Calculated properties

reaction Ti(N(CH3)2)2Cl2* → Ti(N(CH3)2)Cl2* + N(CH3)2* on Al-terminated Al3Ti(110) precovered with 17.1 H per nm², surface cell area 1.4 nm²; harmonic transition-state theory on r2SCAN+rVV10//rev-vdW-DF2 (remark: the same calculation in rev-vdW-DF2 missed its lab check on clean surfaces' barriers; the layer rearranges into a higher form than its reference, and a lower one may exist; the search may have missed a lower arrangement of the layer; may be too fast, as any rise to the separated fragments isn't counted); log10 of the forward rate constant in s⁻¹ (200 °C) 6.4; log10 of the forward rate constant in s⁻¹ (300 °C) 7.6; log10 of the forward rate constant in s⁻¹ (400 °C) 8.5; log10 of the reaction probability per collision from the gas (300 °C, if the layer doesn't block it) -0.1
Ga3AlP4 (gallium aluminum phosphide) in P-43m, Hf_Ga, atomically ordered alloy; r2SCAN with HSE06 band edges (remark: a further charge may be stable; this method missed its lab check); highest stable charge 1 e; lowest stable charge 0.00 e
monoclinic (P21/c) HfO2 with Ti on 6.25% of the cation sites, clamped to the polar phase's (001) plane at +1% biaxial strain, in its own lowest orientation, one quasi-random Hf30Ti2O64 cell; HSE06 on r2SCAN+rVV10 geometries (remark: not checked against measurements); highest filled level relative to the polar Pca21 film's (aligned at the anions) -0.03 eV; lowest empty level relative to the polar Pca21 film's (aligned at the anions) -0.01 eV
4H-carborundum in P6_3mc, O_C–Sc_Si, hexagonal C site plus cubic (k) Si site, M(q = +1) = 0 μ_B, M(q = 0) = 1 μ_B; HSE06 hybrid DFT; mass-weighted displacement ΔQ between the charge states (+1/0) 2.73 amu^½ Å; largest displacement of an atom between the charge states (+1/0) 0.50 Å
α-cristobalite SiO2(101) surface with 4.9 single silanol groups per nm², band of the rock of CH3 bonded to Si (the highest in wavenumber of 3 such; 3 modes per cell) at the reacting site before the step O-SiMe3* + SiH2Cl2 → O-SiH2Cl* + SiMe3Cl (earlier: SiMe3(NMe2) binds at O-H and loses NMe2 as HNMe2), cell area 1.6 nm²; rev-vdW-DF2 (remark: such values missed their lab check in r2SCAN+rVV10); harmonic wavenumber (intensity-weighted mean) 841 cm-1
a-HfO2 on a-InGaZn4O7, O atom (bonded to 1 H at 0.98 Å, 2 Zn at 1.96 to 2.05 Å and 1 Hf at 2.31 Å; bonded to the added H; 0.8 Å into the amorphous InGaZn4O7 from the interface) at an O vacancy with added 2 H (charge +4; 0.5 Å into the amorphous InGaZn4O7 from the interface) in a stack; PBEsol ΔSCF on HSE06 geometries (remark: atoms' shifts narrowly missed their lab check; one small model of the interface; includes a wider rearrangement of the stack; an unsure alignment; atoms move off their sites; the passivant doesn't stay bonded at the defect; the defect has rebonded away from its first site); core-level O 1s binding-energy shift (relative to the mean line inside the amorphous InGaZn4O7 without the defect) 1.98 eV; initial-state part of the O 1s shift (relative to the mean line inside the amorphous InGaZn4O7 without the defect) 1.21 eV; final-state (screening) part of the O 1s shift (relative to the mean line inside the amorphous InGaZn4O7 without the defect) 0.77 eV
interstitial H in amorphous In-Ga-Zn oxide (In:Ga:Zn = 1:2:1), 171-atom sample no. 2; HSE06 + transition-state theory with r2SCAN prefactors (remark: a learned potential made the glass; the activation energy is too high, to judge by measurements); activation energy of the defect's diffusivity (charge +1, 100 to 400 °C) 1.23 eV; log10 of the diffusivity's Arrhenius prefactor in cm²/s (charge +1, 100 to 400 °C) -2.3
amorphous Ga2O3, O atom (neighbours Ga at 1.85 Å (which has 4 O), Ga at 1.91 Å (5 O), Ga at 1.96 Å (5 O); 2.31 Å from the defect) at an O vacancy (charge +2; the missing O was bonded to 4 Ga; nearest metals Ga at 2.1 Å, Ga at 2.2 Å, Ga at 2.3 Å, Ga at 2.5 Å and Ga at 3.4 Å); r2SCAN ΔSCF (remark: not checked against measurements; a learned potential made the glass; without the cell's charged background, about 0.2 eV higher per unit of positive charge); core-level O 1s binding-energy shift (relative to its element's mean in the defect-free film) 0.66 eV
interstitial germanium near the interface of a HfO2/SiO2 stack on Si0.75Ge0.25(001) strained to the Si lattice, 7.0 Å into the Si0.75Ge0.25 from interface 4, the lower (001) face of Si0.75Ge0.25 against SiO2, bonded to 2 Ge + 4 Si at charge +2, bonded to 3 Si at charge -2; HISS (remark: one site in one model; shallow levels aren't counted); stable charge with the Fermi level at the VBM of Si0.75Ge0.25 2 e; stable charge with the Fermi level at the CBM of Si0.75Ge0.25 -1 e
gaseous Sb(tBu)Cl2, name: (tert-butyl)dichloroantimony; binary-encounter-Bethe (BEB) theory on Hartree-Fock orbitals with an ωB97M-V threshold (remark: not checked against measurements); electron energy at the peak of the ionization cross section 70 eV
β-Si3N4(0001) (OH: 6.0 nm⁻², NH: 6.0 nm⁻²), etch step (*N)2(*NH)Si(OH) + HF(g) + NH3(g) → (*N)2SiF(OH)···*NH2 + NH3(g) (HF adding across the Si-N back bond (to *NH), with NH3 as the proton's relay), 1.50 nm² surface cell; rev-vdW-DF2//r2SCAN+rVV10 (remark: r2SCAN+rVV10 missed its lab check on barriers; a higher saddle may lie on the way; a lower path may exist; the saddle covers only a later part of the step; the saddle covers only part of the step; the surface is metastable, as it has a lower form); reverse barrier (from an intermediate) 0.88 eV
clean monoclinic WO3(001) surface, recoil ejection of WO from the surface, centre-of-mass kick of 13.67 eV on WO along the outward normal, anchored by 5 W-O bonds, W 1.65 Å under the highest atom, 1.08 nm² cell, 0 K, one trajectory, fragment defined as the kicked atoms plus attached ligands, excluding any that came off; r2SCAN molecular dynamics (remark: may be off, as the trajectory didn't conserve energy well); magnetic moment within the departing fragment's atomic spheres (at 179.51 fs) 0.00 μB; magnetic moment within the departing fragment's atomic spheres (at 218.5 fs) 0.00 μB; magnetic moment within the departing fragment's atomic spheres (at 260.5 fs) 0.00 μB; magnetic moment within the departing fragment's atomic spheres (at 311.5 fs) 0.00 μB; magnetic moment within the departing fragment's atomic spheres (at 356.5 fs) 0.00 μB